Simulation summary

Formula & Case & Functional & Result \\
\hline
the transition state of the gas-phase silylation BCl3 + Si2Cl6 → BCl2SiCl3 + SiCl4 & singlet path & ωB97X-D3(BJ) & length of the breaking B–Cl bond 1.83 Å; MBO of the breaking B–Cl bond 1.05; breaking Si-Si bond distance 2.76 Å; Mayer BO (Si-Si, breaking) 0.42; B-Si distance (forming bond) 2.37 Å; MBO(B···Si) for the bond being formed 0.45 \\
transition state for the gas-phase ligand-exchange reaction SiHCl$_{3}$ + BH$_{3}$ → SiH$_{2}$Cl$_{2}$ + BH$_{2}$Cl & reaction path with 2S+1 = 1 & ωB97X-D3(BJ) & B-Cl distance (forming bond) 1.95 Å; MBO(B···Cl) for the bond being formed 0.73 \\
gaseous BCl3(PH3) & - & PBE0-D3(BJ) & B-Cl bond length (central atom to ligand) 1.824 Å; B-P bond length (central atom to ligand) 1.991 Å; IAO atomic charge at the B centre -0.06 e; QTAIM atomic charge q(B) at the central atom 1.87 e \\
gas-phase formation of BCl$_{2}$SiH$_{3}$ and SiH$_{3}$Cl from BCl$_{3}$ and Si$_{2}$H$_{6}$ by silylation & - & ωB97X-D3(BJ) & internuclear separation of the reacting B–Cl bond in the first reactant 1.74 Å; Mayer bond index for the B-Cl bond that reacts in the first reactant 1.33; Hirshfeld charge of B in the first reactant 0.16 e; d(Si–Si) of the reacting bond in the second reactant 2.33 Å; MBO(Si–Si) for the reacting bond in the second reactant 0.95; Hirshfeld partial charge on Si at the reaction site of the second reactant 0.2 e \\
gaseous BClI⁻ & singlet, anion of: chloroiodoboron & ωB97X-D3(BJ) & B–Cl distance 1.852 Å; B–I distance 2.429 Å; Cl–B–I interatomic angle 102 degrees \\
the transition state of the gas-phase abstraction BCl3 + CH3 → BCl2 + CH3Cl & doublet path & ωB97X-D3(BJ) & length of the breaking B–Cl bond 1.83 Å; MBO of the breaking B–Cl bond 0.99; C-Cl distance (forming bond) 1.88 Å; MBO(C···Cl) for the bond being formed 0.74 \\
the transition state of the gas-phase ligand exchange BCl3 + AlH3 → BHCl2 + AlH2Cl & singlet path, step 2 of 2 & ωB97X-D3(BJ) & B-Cl internuclear distance for the bond broken in going from reactants to products 2.53 Å; B-Cl Mayer bond order (bond broken by the reaction) 0.27; Al-H internuclear distance for the bond broken in going from reactants to products 1.93 Å; Al-H Mayer bond order (bond broken by the reaction) 0.22; d(B–H) for the bond formed by the reaction 1.23 Å; B-H MBO (bond formed on reaction) 0.74 \\
gaseous [BCl2(NH2)]2 & - & PBE0-D3(BJ) & B-Cl bond length (central atom to ligand) 1.814 Å; B-N bond length (central atom to ligand) 1.588 Å; IAO atomic charge at the B centre 0.26 e; QTAIM atomic charge q(B) at the central atom 2.12 e; separation of the two central atoms 2.209 Å \\